Calculated properties

Crystal, Space group, Case, Theory, Remark, Result
RuPdO2, R-3m, -, GGA-PBEsol, -, volume 11.2 Å³/atom
Ga2Sc2AlN5, R3m, -, HSE, -, volume 9.9 Å³/atom
LiCd2GaTe4, I-42m, at 3 GPa, HSE, -, calculated smallest direct gap 2.341 eV
ScRhNi2, P4/mmm, -, r2SCAN+rVV10, -, density of states within about 0.4 eV of the Fermi level 0.758 states/eV per atom; spin polarisation near the Fermi level -34.53 %; largest spin moment on one atom 0.545 μB
YInSe2, R-3m, -, HSE, -, calculated smallest direct gap 2.010 eV
AuAgIn3Sn, Pmm2, at 3 GPa, r²SCAN, -, longest distance from Ag to its first shell of neighbours 2.837 Å; change in volume -4.108 %
Sn2Ge7Si, P1, -, HSE, -, mean electron effective mass 0.03 m_e
MgLaNiSi2, I-4m2, -, DFT-LDA, -, formation energy -0.61 eV/atom
GeSi2, P-3m1, at 1.5 GPa, GFN1-xTB (tight binding), -, calculated smallest direct gap 0.820 eV
In3Sn, Pm-3m, -, rSCAN, doubtful, density of states within about 0.2 eV of the Fermi level 0.421 states/eV per atom
CsRbLi2S2, P4mm, -, r2SCAN+D3(BJ), -, formation energy -1.46 eV/atom
InAlP2, P-4m2, ε_biax = +1% in the (110) plane, GFN1-xTB (tight binding), -, "energy relative to the unstrained cell 1.247 meV/atom; mean in-plane stress, positive in tension 0.834 GPa"